Relaxed structures from a DFT study of a Si vacancy near the interface of ZrO2/SiO2 on Si(001)

They can include metastable forms and reference structures, such as a clean host or a free molecule. Learned potentials proposed many of the starting structures, and made any amorphous part.

A periodic cell (H4O130Si121Zr33, charge -1, net moment 1 μB), relaxed in r2SCAN:
288
Lattice="10.8885 0 0 0 10.8885 0 1.0815 -0.3679 38.1182" pbc="T T T"
O 2.991 8.203 -0.004
O 2.833 2.673 0.17
O 8.296 8.051 0.239
Si 4.012 3.796 0.334
Si 9.434 9.212 0.328
Si 1.973 6.994 0.422
Si 1.566 1.681 0.452
Si 7.17 6.916 0.547
Si 4.07 9.333 0.498
Si 7.48 1.742 0.613
Si 9.145 3.521 0.671
Si 0.209 8.082 1.607
Si 2.783 -0.005 1.684
Si 5.64 2.711 1.71
Si 2.992 5.4 1.768
Si 5.599 8.128 1.812
Si 8.44 10.847 1.771
Si 0.07 2.695 1.906
Si 8.26 5.321 1.867
Si 4.234 1.318 3.05
Si 1.525 4.093 3.131
Si 9.744 6.729 3.068
Si 1.49 9.466 3.076
Si 6.998 9.509 3.119
Si 6.881 4.026 3.238
Si 4.3 6.734 3.197
Si 9.744 1.228 3.258
Si 8.361 8.099 4.449
Si 5.589 -0.042 4.463
Si 8.307 2.624 4.529
Si 2.887 2.677 4.452
Si 0.174 5.418 4.513
Si 2.869 8.116 4.471
Si 5.591 5.391 4.616
Si 0.204 10.765 4.575
Si 4.246 9.472 5.848
Si 1.56 1.308 5.864
Si 6.942 1.27 5.889
Si 4.194 4.012 5.903
Si 9.689 4.024 5.856
Si 1.52 6.769 5.879
Si 7.011 6.763 5.884
Si 9.688 9.42 5.893
Si 2.905 -0.05 7.237
Si 5.594 2.658 7.23
Si 11.053 2.658 7.22
Si 5.614 8.11 7.232
Si 8.309 10.77 7.249
Si 2.842 5.392 7.259
Si 8.348 5.383 7.253
Si 11.037 8.076 7.273
Si 4.267 1.303 8.611
Si 9.67 1.29 8.569
Si 1.47 4.041 8.629
Si 6.958 4.017 8.589
Si 4.248 6.738 8.599
Si 1.524 9.463 8.584
Si 9.685 6.722 8.671
Si 6.98 9.399 8.664
Si 8.305 2.643 9.948
Si 2.905 2.712 9.932
Si 11.004 10.791 9.924
Si 5.652 -0.054 9.961
Si 5.61 5.371 9.971
Si 2.889 8.111 9.955
Si 10.974 5.345 10.07
Si 8.295 7.989 10.109
Si 1.522 1.298 11.165
Si 1.511 6.764 11.324
Si 4.311 9.461 11.286
Si 6.945 1.333 11.36
Si 4.303 4.004 11.353
Si 9.495 4.016 11.431
Si 9.65 9.469 11.373
Si 6.934 6.544 11.539
Si 2.961 0.047 12.511
Si 11.018 2.61 12.511
Si 2.971 5.472 12.646
Si 5.652 8.126 12.743
Si 11 8.082 12.704
Si 8.289 -0.031 12.758
Si 5.831 2.86 12.775
Si 7.772 4.896 13.396
Si 1.509 4.032 13.733
Si 1.602 9.56 13.808
Si 4.342 1.363 13.938
Si 9.719 1.349 14.034
Si 9.563 6.704 14.002
Si 4.234 6.863 14.149
Si 6.987 9.495 14.216
Si 2.635 2.507 15.057
Si 8.783 3.265 15.085
Si 11.01 5.27 15.111
Si 0.538 0.198 15.226
Si 6.085 5.806 15.225
Si 3.258 8.764 15.275
Si 5.068 10.42 15.274
O 1.598 1.373 15.642
Si 8.265 7.92 15.551
O 10.006 4.116 15.799
O 6.997 6.952 15.959
H 0.974 5.899 16.152
O 7.876 2.734 16.364
O 3.062 3.358 16.381
O 5.527 5.003 16.555
O 11.199 10.28 16.645
H 5.333 -0.067 16.69
O 2.494 8.657 16.762
O 8.942 8.222 17.039
Si 1.306 9.402 17.591
Si 2.619 3.482 17.918
Si 7.863 2.788 17.987
O 10.042 5.993 17.997
O 1.094 4.06 18.065
Si 5.399 4.636 18.113
Si 9.815 7.583 18.242
O 11.259 8.312 18.341
O 6.432 3.423 18.409
O 9.252 3.514 18.468
O 3.84 4.383 18.534
O 2.731 2.028 18.608
Si 10.514 4.555 18.6
O 2.027 10.345 18.697
O 7.747 1.366 18.75
O 5.957 5.711 19.222
Si 2.113 0.852 19.503
O 9.031 7.787 19.683
O 0.605 1.339 19.892
O 6.728 10.123 19.937
Si 7.622 0.59 20.165
O 10.733 4.79 20.189
O 9.184 0.269 20.531
Si 6.395 5.278 20.735
O 2.992 0.644 20.845
Si 10.456 1.077 21.077
O 7.848 4.647 21.055
Si 9.218 8.059 21.267
Zr 6.008 8.858 21.257
O 5.307 4.237 21.389
O 7.077 1.31 21.518
O 6.369 6.719 21.504
O 10.379 9.032 21.649
O 3.272 5.814 21.699
Zr 9.742 4.52 21.804
O 10.071 2.459 21.903
O 4.169 8.285 21.961
O 2.882 3.204 22.148
O 9.368 6.657 22.127
O 7.858 8.636 22.057
Si 3.931 4.418 22.189
O 1.567 7.729 22.206
O 11.167 0.356 22.353
Si 3.037 7.227 22.431
O 5.41 10.345 22.548
Zr 3.171 1.084 22.753
O 11.322 4.861 23.163
Zr 0.723 9.283 23.174
Zr 7.585 6.66 23.343
O 2.626 10.012 23.326
Zr 6.624 0.932 23.457
O 4.92 1.995 23.588
O 1.658 1.879 23.8
O 3.904 4.623 23.855
O 6.484 5.038 23.893
Zr 10.473 1.6 23.99
O 8.443 2.038 24
O 8.879 4.903 23.967
O 3.357 7.229 24.099
O 5.907 7.643 24.114
Zr 1.892 3.894 24.184
Zr 4.483 9.249 24.156
O 11.48 7.888 24.746
O 10.675 -0.22 24.794
Zr 10.439 6.071 24.767
O 8.728 7.485 24.825
O 6.29 10.215 24.866
Zr 7.55 3.656 25.104
Zr 5.048 5.968 25.062
O 3.763 0.357 25.15
O 11.01 3.136 25.301
O 1.398 5.519 25.516
O 6.615 1.726 25.551
Zr 4.567 2.235 25.768
O 2.748 3.083 25.951
O 5.619 4.05 26.031
Zr 2.162 7.352 26.097
O 3.753 8.794 26.084
O 6.72 6.311 26.423
O 3.773 6.053 26.609
O 8.636 9.8 26.568
O 9.802 6.039 26.662
Zr 6.844 -0.177 26.77
Zr 8.322 7.621 26.839
Zr 10.554 10.452 26.873
O 1.516 0.828 26.968
O 8.024 3.776 27.018
O 1.326 9.168 26.977
Zr 3.081 10.498 26.996
O 9.961 1.5 27.114
Zr 0.968 2.778 27.199
O 4.757 0.933 27.43
O 6.497 8.903 27.65
Zr 6.526 4.94 27.997
O 10.008 7.993 28.098
O 1.89 6.885 28.16
O 7.3 1.163 28.259
O 10.424 3.965 28.299
O 2.276 3.785 28.422
Zr 8.929 2.512 28.527
O 4.929 3.707 28.587
Zr 3.383 5.498 28.619
O 8.056 6.216 28.655
Zr 9.995 5.915 28.851
O 5.229 6.439 28.963
O 2.855 9.687 28.985
O 10.649 10.376 28.992
Zr 0.869 8.555 29.108
Zr 5.632 1.89 29.331
O 0.88 1.917 29.512
O 7.324 3.478 29.543
Zr 5.793 8.383 29.509
O 5.436 10.55 29.822
O 3.729 1.534 30
Zr 2.348 2.993 30.342
O 11.063 7.004 30.254
O 9.246 1.863 30.436
O 2.869 5.144 30.506
O 7.399 8.238 30.53
Zr 10.899 0.512 30.745
Zr 3.611 10.389 30.675
O 9.572 4.658 30.916
O 0.983 9.408 31.031
O 4.464 8.521 31.073
O 5.864 2.509 31.413
Zr 7.938 3.261 31.567
O 1.961 0.913 31.771
O 1.073 3.707 31.858
Si 7.713 8.432 32.105
O 3.545 3.421 32.21
Si 10.594 4.528 32.151
O 7.083 4.958 32.256
Zr 11.179 7.934 32.331
O 2.432 7.249 32.434
O 9.181 7.888 32.371
O 9.887 0.077 32.454
O 7.454 9.978 32.486
Zr 2.542 5.209 32.643
Si 4.849 2.62 32.689
O 7.839 1.725 32.817
O 11.238 5.862 32.783
O 6.531 7.607 32.941
O 3.186 9.869 32.884
Si 8.417 0.254 33.108
O 4.259 1.143 33.059
Si 2.742 0.514 33.163
O 4.748 5.965 33.153
Zr 4.084 7.998 33.171
O 9.789 3.625 33.275
Si 6.394 5.959 33.287
O 5.436 3.318 34.045
O 11.176 8.733 34.154
O 1.913 0.804 34.484
O 2.431 5.215 34.605
O 8.271 0.067 34.729
O 7.19 5.838 34.705
Si 9.992 3.447 34.935
O 3.41 7.617 35.021
O 11.514 2.893 35.289
O 8.798 2.504 35.443
O 3.486 2.528 35.527
O 9.635 4.912 35.504
O 9.241 7.46 35.453
Si 1.954 1.949 35.648
Si 5.114 2.784 35.575
Si 10.735 8.132 35.586
O 6.207 1.559 35.695
Si 8.475 6.051 35.694
Si 2.433 6.453 35.651
Si 7.821 1.237 35.755
O 11.812 6.975 35.921
O 5.43 3.759 36.844
O 10.783 9.187 36.847
O 1.858 1.234 37.099
O 2.847 5.865 37.107
O 7.84 5.966 37.185
O 8.154 0.768 37.252
H 5.807 9.544 37.41
H 10.699 3.574 37.453

A periodic cell (H4O130Si121Zr33, charge -1, net moment 1 μB), relaxed in r2SCAN:
288
Lattice="10.8885 0 0 0 10.8885 0 1.0815 -0.3679 38.1182" pbc="T T T"
O 2.886 2.702 0.163
O 8.354 8.081 0.229
Si 4.064 3.829 0.326
Si 9.489 9.246 0.32
Si 2.032 7.026 0.422
Si 1.623 1.709 0.455
Si 7.232 6.947 0.547
Si 4.134 9.359 0.482
Si 7.537 1.774 0.61
Si 9.211 3.551 0.656
Si 0.273 8.124 1.598
Si 2.854 0.027 1.671
Si 5.702 2.753 1.702
Si 8.503 -0.005 1.767
Si 3.056 5.436 1.765
Si 5.665 8.166 1.806
Si 0.134 2.735 1.903
Si 8.342 5.357 1.854
Si 4.302 1.351 3.039
Si 1.591 4.131 3.128
Si 9.823 6.767 3.062
Si 1.561 9.503 3.064
Si 7.064 9.546 3.114
Si 9.809 1.268 3.249
Si 6.957 4.07 3.217
Si 4.37 6.771 3.189
Si 2.962 2.717 4.441
Si 8.435 8.134 4.436
Si 5.66 0 4.46
Si 8.375 2.672 4.513
Si 0.26 5.468 4.516
Si 2.944 8.159 4.46
Si 5.678 5.436 4.597
Si 0.278 10.808 4.556
Si 1.63 1.35 5.846
Si 9.752 4.078 5.839
Si 4.32 9.508 5.844
Si 7.016 1.321 5.877
Si 4.292 4.049 5.877
Si 1.626 6.811 5.885
Si 7.085 6.807 5.879
Si 9.769 9.457 5.867
Si 2.974 -0.006 7.221
Si 0.234 2.714 7.185
Si 5.673 2.708 7.23
Si 0.23 8.12 7.25
Si 5.697 8.155 7.234
Si 8.384 10.81 7.212
Si 3.001 5.45 7.251
Si 8.415 5.429 7.252
Si 9.741 1.332 8.519
Si 1.587 4.097 8.545
Si 4.335 1.347 8.597
Si 7.014 4.079 8.609
Si 9.745 6.8 8.645
Si 1.604 9.501 8.566
Si 7.069 9.452 8.645
Si 4.419 6.76 8.662
Si 5.711 -0.022 9.94
Si 11.079 -0.029 9.877
Si 8.36 2.662 9.904
Si 2.964 2.768 9.895
Si 11.121 5.424 9.947
Si 2.987 8.145 9.926
Si 5.833 5.452 10.136
Si 8.354 8.049 10.108
Si 1.6 1.336 11.137
Si 9.741 4.004 11.197
Si 7.007 1.351 11.349
Si 4.309 4.098 11.322
Si 1.576 6.833 11.285
Si 4.418 9.448 11.279
Si 9.711 9.556 11.302
Si 7.354 6.551 11.858
Si 2.996 0.023 12.467
Si 11.072 2.617 12.501
Si 11.065 8.188 12.629
Si 5.642 2.736 12.704
Si 2.953 5.522 12.657
Si 8.311 -0.037 12.75
Si 5.742 8.107 12.763
Si 9.319 6.86 13.529
Si 6.983 4.377 13.698
Si 1.438 4.121 13.757
Si 1.601 9.638 13.806
Si 4.217 1.352 13.974
Si 9.695 1.384 14.001
Si 4.199 6.937 14.138
Si 6.931 9.551 14.241
Si 10.611 5.327 14.779
Si 8.546 3.157 15.048
Si 2.546 2.58 15.094
Si 0.491 0.248 15.214
Si 5.841 5.739 15.291
Si 3.222 8.806 15.269
Si 5.016 10.461 15.317
Si 8.169 7.859 15.412
O 9.682 4.225 15.603
O 1.507 1.449 15.671
H 11.223 6.255 15.773
O 6.999 6.786 15.801
O 7.866 2.498 16.401
O 3.067 3.345 16.436
O 11.159 10.295 16.616
H 5.28 -0.012 16.727
O 5.224 5.234 16.723
O 2.442 8.657 16.744
O 8.926 8.079 16.882
Si 1.241 9.389 17.563
Si 7.797 2.752 17.991
Si 2.558 3.429 17.959
O 1.029 4.015 18.018
O 10.009 5.942 18.003
Si 5.274 4.652 18.204
Si 9.753 7.531 18.168
O 6.381 3.477 18.294
O 11.178 8.288 18.27
O 9.197 3.481 18.432
O 2.635 1.958 18.612
Si 10.465 4.505 18.594
O 3.75 4.293 18.674
O 1.942 10.29 18.718
O 7.616 1.393 18.841
O 5.863 5.678 19.33
Si 2.033 0.793 19.529
O 8.965 7.778 19.613
O 11.419 1.286 19.924
O 6.644 10.11 19.976
Si 7.539 0.574 20.221
O 10.701 4.706 20.184
O 9.103 0.24 20.555
Si 6.364 5.233 20.811
O 2.916 0.601 20.873
Si 10.379 1.036 21.108
O 7.821 4.592 21.07
Si 9.188 8.027 21.206
Zr 5.972 8.826 21.297
O 5.298 4.173 21.467
O 7.018 1.288 21.58
O 6.35 6.682 21.565
O 10.383 8.966 21.58
O 3.267 5.77 21.727
Zr 9.721 4.489 21.815
O 10.024 2.424 21.934
O 4.131 8.251 21.971
O 7.85 8.618 22.034
O 9.322 6.624 22.074
O 2.855 3.165 22.188
Si 3.91 4.373 22.235
O 1.538 7.668 22.229
O 11.065 0.297 22.386
Si 3.014 7.183 22.451
O 5.36 10.321 22.584
Zr 3.146 1.037 22.781
O 11.302 4.833 23.175
Zr 0.676 9.23 23.164
O 2.572 9.968 23.342
Zr 7.585 6.651 23.363
Zr 6.587 0.901 23.51
O 4.888 1.973 23.625
O 1.615 1.826 23.805
O 3.876 4.589 23.896
O 6.473 5.026 23.91
Zr 10.435 1.555 24.023
O 8.412 2.011 24.034
O 8.863 4.891 23.978
O 3.341 7.198 24.118
O 5.892 7.633 24.126
Zr 1.859 3.847 24.198
Zr 4.447 9.217 24.18
Zr 10.43 6.034 24.795
O 8.731 7.473 24.838
O 11.464 7.849 24.756
O 10.645 10.622 24.82
O 6.258 10.184 24.901
Zr 7.529 3.637 25.118
Zr 5.035 5.949 25.076
O 3.732 0.325 25.154
O 10.988 3.11 25.317
O 1.387 5.484 25.535
O 6.591 1.702 25.584
Zr 4.546 2.217 25.788
O 2.719 3.043 25.967
O 5.601 4.029 26.045
Zr 2.144 7.323 26.111
O 3.734 8.764 26.105
O 6.712 6.288 26.433
O 3.763 6.032 26.625
O 8.609 9.781 26.591
O 9.788 6.015 26.684
Zr 6.813 -0.203 26.801
Zr 8.309 7.604 26.855
Zr 10.53 10.421 26.893
O 1.491 0.8 26.984
O 8.011 3.758 27.027
O 1.306 9.14 26.989
Zr 3.057 10.473 27.005
O 9.942 1.474 27.126
Zr 0.953 2.752 27.221
O 4.735 0.903 27.441
O 6.482 8.867 27.667
Zr 6.515 4.921 28.013
O 9.995 7.98 28.108
O 1.874 6.861 28.173
O 7.285 1.143 28.28
O 10.41 3.944 28.314
O 2.267 3.768 28.436
Zr 8.914 2.492 28.536
O 4.92 3.682 28.598
Zr 3.372 5.481 28.632
O 8.044 6.201 28.671
Zr 9.983 5.896 28.869
O 5.222 6.414 28.98
O 2.842 9.666 28.992
O 10.636 10.357 29.015
Zr 0.861 8.538 29.12
Zr 5.623 1.872 29.348
O 0.883 1.899 29.522
Zr 5.793 8.358 29.529
O 7.32 3.469 29.553
O 5.426 10.525 29.829
O 3.724 1.514 30.017
O 11.055 6.992 30.267
O 9.246 1.855 30.445
Zr 2.349 2.978 30.357
O 2.868 5.128 30.521
O 7.405 8.232 30.545
Zr 3.599 10.366 30.683
Zr 10.9 0.5 30.758
O 9.576 4.651 30.923
O 0.996 9.396 31.041
O 4.456 8.5 31.08
O 5.866 2.497 31.42
Zr 7.94 3.253 31.577
O 1.964 0.902 31.788
O 1.076 3.693 31.87
Si 7.722 8.428 32.119
O 3.55 3.409 32.224
Si 10.599 4.519 32.158
O 7.093 4.953 32.265
Zr 11.19 7.922 32.34
O 2.441 7.234 32.447
O 9.191 7.886 32.386
O 9.891 0.073 32.467
O 7.46 9.972 32.502
Si 4.857 2.61 32.699
Zr 2.547 5.197 32.659
O 7.842 1.72 32.828
O 11.246 5.851 32.793
O 3.196 9.86 32.891
O 6.538 7.601 32.952
Si 8.421 0.25 33.122
O 4.271 1.134 33.073
Si 2.754 0.505 33.176
O 4.761 5.956 33.171
Zr 4.096 7.988 33.18
O 9.794 3.619 33.281
Si 6.408 5.953 33.301
O 5.459 3.314 34.044
O 11.205 8.733 34.154
O 1.936 0.799 34.503
O 2.442 5.218 34.621
O 8.283 0.068 34.744
O 7.217 5.841 34.712
Si 10.011 3.449 34.94
O 3.424 7.623 35.029
O 11.535 2.893 35.286
O 3.509 2.541 35.527
O 8.816 2.509 35.452
O 9.661 4.918 35.504
O 9.269 7.47 35.453
Si 5.138 2.793 35.579
Si 10.762 8.144 35.59
O 6.227 1.567 35.712
Si 1.979 1.956 35.654
Si 8.505 6.06 35.697
Si 2.451 6.459 35.663
Si 7.84 1.243 35.768
O 11.832 6.982 35.937
O 5.465 3.787 36.831
O 10.822 9.215 36.835
O 1.896 1.253 37.111
O 2.883 5.883 37.117
O 7.882 5.987 37.193
O 8.187 0.78 37.263
H 10.769 3.601 37.439
H 5.869 9.566 37.391
O 4.138 7.857 38.1

A periodic cell (H4O130Si121Zr33), relaxed in r2SCAN:
288
Lattice="10.8885 0 0 0 10.8885 0 1.0815 -0.3679 38.1182" pbc="T T T"
O 2.843 2.714 0.182
O 8.303 8.099 0.242
Si 4.025 3.836 0.323
Si 9.448 9.254 0.312
Si 1.577 1.72 0.448
Si 1.986 7.031 0.416
Si 7.183 6.958 0.535
Si 4.082 9.375 0.48
Si 7.495 1.784 0.606
Si 9.16 3.568 0.659
Si 0.223 8.127 1.597
Si 2.8 0.039 1.672
Si 5.657 2.758 1.704
Si 8.462 0.004 1.761
Si 3.01 5.443 1.762
Si 5.614 8.175 1.796
Si 0.083 2.743 1.896
Si 8.278 5.372 1.854
Si 4.247 1.363 3.038
Si 1.539 4.139 3.12
Si 9.759 6.78 3.058
Si 1.506 9.513 3.062
Si 7.012 9.557 3.102
Si 9.762 1.277 3.246
Si 6.901 4.084 3.224
Si 4.318 6.784 3.183
Si 5.606 0.008 4.447
Si 2.9 2.723 4.442
Si 8.377 8.153 4.435
Si 8.333 2.687 4.507
Si 0.189 5.467 4.499
Si 2.889 8.168 4.453
Si 5.608 5.445 4.604
Si 0.227 10.819 4.561
Si 4.266 9.519 5.835
Si 1.579 1.356 5.862
Si 6.951 1.352 5.85
Si 4.204 4.067 5.887
Si 9.722 4.068 5.854
Si 1.538 6.821 5.851
Si 7.032 6.813 5.871
Si 9.701 9.487 5.872
Si 2.929 0 7.229
Si 8.33 -0.005 7.196
Si 0.209 2.716 7.236
Si 5.6 2.716 7.215
Si 2.853 5.449 7.24
Si 8.361 5.417 7.234
Si 11.057 8.13 7.232
Si 5.637 8.16 7.218
Si 4.281 1.366 8.609
Si 9.681 1.371 8.568
Si 6.956 4.067 8.586
Si 4.264 6.773 8.581
Si 9.716 6.764 8.613
Si 1.542 9.502 8.554
Si 7 9.53 8.58
Si 1.535 4.093 8.661
Si 5.657 0.007 9.945
Si 11.039 -0.034 9.875
Si 8.343 8.141 9.935
Si 2.911 8.15 9.925
Si 8.289 2.705 9.965
Si 2.998 2.778 10.003
Si 5.612 5.417 9.981
Si 10.994 5.403 10.049
Si 1.513 1.377 11.142
Si 1.578 6.767 11.298
Si 6.931 6.836 11.307
Si 4.285 9.54 11.259
Si 9.716 9.482 11.286
Si 6.988 1.324 11.385
Si 9.474 4.121 11.423
Si 4.449 4.034 11.521
Si 2.938 0.103 12.477
Si 10.953 2.63 12.473
Si 11.124 8.164 12.625
Si 2.944 5.442 12.705
Si 5.612 8.205 12.695
Si 8.312 10.754 12.687
Si 8.055 5.552 12.902
Si 5.941 2.683 13.029
Si 1.418 3.992 13.759
Si 1.672 9.583 13.806
Si 9.724 1.218 13.933
Si 4.283 1.3 14.006
Si 9.676 6.905 13.956
Si 4.251 6.863 14.11
Si 6.967 9.5 14.214
Si 8.319 2.814 14.917
Si 10.633 5.065 14.969
Si 2.572 2.488 15.082
Si 0.53 0.156 15.23
Si 6.12 5.796 15.156
O 9.306 4.082 15.257
Si 3.286 8.732 15.304
Si 5.064 10.392 15.332
Si 8.281 7.958 15.545
O 1.52 1.374 15.679
O 7.081 6.889 15.878
H 11.253 5.448 16.241
O 7.767 2.322 16.368
O 3.03 3.349 16.377
O 5.585 4.975 16.48
O 11.169 10.212 16.618
H 5.342 -0.087 16.739
O 2.47 8.613 16.752
O 8.951 8.2 17.032
Si 1.292 9.375 17.594
Si 2.612 3.486 17.926
Si 7.857 2.676 17.959
O 1.091 4.077 18.059
Si 5.434 4.607 18.059
O 10.003 5.979 18.076
O 9.261 3.479 18.234
O 6.44 3.372 18.312
Si 9.796 7.574 18.277
O 11.25 8.29 18.351
O 3.868 4.387 18.471
O 2.712 2.041 18.63
Si 10.488 4.514 18.601
O 2.02 10.359 18.649
O 7.772 1.347 18.85
O 6.001 5.658 19.179
Si 2.099 0.843 19.512
O 9.001 7.823 19.691
O 0.58 1.298 19.896
O 6.715 10.091 19.973
Si 7.626 0.538 20.24
O 10.665 4.629 20.191
O 9.186 0.199 20.587
Si 6.397 5.237 20.716
O 2.98 0.607 20.841
O 7.835 4.569 21.026
Si 10.458 1.025 21.108
Si 9.193 8.034 21.289
Zr 5.989 8.823 21.294
O 5.285 4.214 21.356
O 6.379 6.68 21.478
O 7.082 1.269 21.576
O 3.248 5.775 21.7
O 10.362 8.986 21.69
Zr 9.704 4.457 21.847
O 10.058 2.4 21.934
O 4.149 8.241 21.937
O 2.88 3.161 22.142
O 9.33 6.603 22.093
O 7.842 8.606 22.092
Si 3.921 4.383 22.183
O 1.551 7.69 22.217
O 11.198 0.316 22.368
Si 3.023 7.189 22.434
O 5.384 10.316 22.576
Zr 3.167 1.045 22.764
O 11.309 4.822 23.165
Zr 0.72 9.243 23.201
O 2.626 9.971 23.336
Zr 7.576 6.635 23.358
Zr 6.612 0.888 23.508
O 4.908 1.961 23.608
O 1.661 1.846 23.816
O 3.898 4.589 23.849
O 6.476 5.007 23.888
Zr 10.473 1.562 24.018
O 8.44 2.002 24.032
O 8.868 4.869 23.969
O 3.35 7.198 24.101
O 5.893 7.614 24.098
Zr 1.886 3.862 24.189
Zr 4.465 9.219 24.183
Zr 10.435 6.03 24.785
O 8.73 7.451 24.827
O 11.474 7.847 24.765
O 10.673 10.628 24.808
O 6.277 10.172 24.897
Zr 7.536 3.623 25.115
Zr 5.037 5.932 25.061
O 3.752 0.322 25.164
O 11.005 3.109 25.308
O 1.397 5.483 25.522
O 6.603 1.692 25.573
Zr 4.553 2.206 25.786
O 2.739 3.059 25.961
O 5.608 4.02 26.029
Zr 2.155 7.318 26.114
O 3.744 8.759 26.102
O 6.716 6.282 26.416
O 3.77 6.022 26.615
O 8.626 9.774 26.578
O 9.797 6.008 26.673
Zr 6.833 -0.209 26.799
Zr 8.317 7.595 26.847
Zr 10.542 10.425 26.893
O 1.508 0.803 26.979
O 8.016 3.752 27.023
O 1.317 9.141 26.988
Zr 3.068 10.469 27.011
O 9.953 1.475 27.12
Zr 0.964 2.754 27.215
O 4.746 0.905 27.445
O 6.495 8.865 27.663
Zr 6.52 4.92 28.001
O 10.004 7.97 28.102
O 1.885 6.858 28.17
O 7.295 1.139 28.276
O 10.418 3.943 28.308
O 2.274 3.761 28.435
Zr 8.924 2.49 28.535
O 4.926 3.683 28.587
Zr 3.381 5.473 28.63
O 8.049 6.2 28.657
Zr 9.988 5.893 28.865
O 5.228 6.414 28.971
O 2.846 9.663 28.995
O 10.639 10.354 29.006
Zr 0.865 8.534 29.117
Zr 5.626 1.872 29.341
O 0.877 1.895 29.519
O 7.321 3.464 29.547
Zr 5.794 8.357 29.525
O 5.43 10.525 29.826
O 3.727 1.515 30.015
O 11.058 6.988 30.264
O 9.243 1.852 30.445
Zr 2.344 2.973 30.356
O 2.868 5.126 30.517
O 7.404 8.229 30.542
Zr 3.606 10.369 30.682
Zr 10.896 0.496 30.757
O 9.57 4.651 30.916
O 0.985 9.395 31.038
O 4.459 8.501 31.08
O 5.86 2.499 31.418
Zr 7.934 3.252 31.571
O 1.959 0.903 31.782
O 1.068 3.695 31.866
Si 7.715 8.425 32.117
O 3.539 3.407 32.224
Si 10.591 4.521 32.152
O 7.083 4.951 32.259
Zr 11.18 7.921 32.334
O 2.432 7.237 32.443
O 9.182 7.881 32.388
O 9.886 0.072 32.468
O 7.454 9.97 32.502
Si 4.849 2.611 32.694
Zr 2.539 5.199 32.652
O 7.834 1.72 32.828
O 11.237 5.852 32.79
O 6.528 7.6 32.948
O 3.189 9.862 32.891
Si 8.414 0.25 33.119
O 4.263 1.136 33.075
Si 2.746 0.507 33.172
O 4.747 5.955 33.165
Zr 4.087 7.989 33.174
O 9.782 3.624 33.278
Si 6.395 5.952 33.291
O 5.443 3.318 34.044
O 11.192 8.735 34.153
O 1.922 0.804 34.496
O 2.425 5.218 34.618
O 8.27 0.072 34.744
O 7.198 5.838 34.707
Si 9.992 3.454 34.934
O 3.412 7.623 35.029
O 11.514 2.898 35.291
O 3.49 2.542 35.535
O 8.798 2.516 35.454
O 9.643 4.921 35.506
O 9.25 7.473 35.457
Si 1.958 1.96 35.645
Si 5.117 2.796 35.573
Si 10.745 8.145 35.583
O 6.207 1.572 35.714
Si 8.485 6.062 35.687
Si 2.433 6.462 35.654
Si 7.821 1.249 35.759
O 11.816 6.989 35.943
O 5.436 3.786 36.836
O 10.793 9.216 36.835
O 1.864 1.258 37.106
O 2.857 5.884 37.116
O 7.853 5.992 37.185
O 8.158 0.789 37.263
H 10.723 3.627 37.447
H 5.815 9.586 37.392
O 4.082 7.874 38.111
